Simulation summary

According to PBEsol, La2ScSn2 (space group Immm) has an elastic Debye temperature of 258.9 K.

According to PBEsol, MoPtAu (space group Cmmm) (on the lattice of MoPdPt) has an elastic Debye temperature of 342.3 K.

At the PBEsol level, Ir8AgAu (space group P2/m, No. 10) shows an elastic Debye temperature of 356.8 K.

At the PBEsol level, CrWPt6 (space group P-6m2, No. 187) shows an elastic Debye temperature of 302.1 K.

According to r2SCAN, Al3PO7 (space group R3m, No. 160) has an elastic Debye temperature of 827.9 K.

At the r2SCAN level, ZnSiSbAs (space group I212121) shows an elastic Debye temperature of 327.0 K.

According to PBEsol, MgZn5Se6 (space group P3m1, No. 156) has an elastic Debye temperature of 263.6 K.

According to r2SCAN, Sr2MgCd3 (space group Cm) has an elastic Debye temperature of 186.9 K.

According to r2SCAN, KHfTe2 (space group R3m, No. 160) has an elastic Debye temperature of 195.6 K.

At the PBEsol level, HgCoS2 (space group R-3m, No. 166) shows an elastic Debye temperature of 223.0 K.

At the PBEsol level, Mg2Sn3O8 (space group C2/m, No. 12) shows an elastic Debye temperature of 441.2 K.

According to MACE-MPA-0 (machine-learned potential), MoC (space group F-43m) has an elastic Debye temperature of 201.6 K. Experimentally, MoC (phase not stated) has a Debye temperature of 620 K.

At the SOGGA level, CrIr2Zn (space group P4/mmm) shows an elastic Debye temperature of 419.6 K.

According to HSE12s, TaPd (space group P4/mmm, No. 123) has an elastic Debye temperature of 295.4 K.

At the r2SCAN level, MgAgHg2Te4 (space group Ama2, No. 40) shows an elastic Debye temperature of 126.9 K.

According to r2SCAN, TiNi2Pd (space group P4/mmm, No. 123) has an elastic Debye temperature of 475.5 K.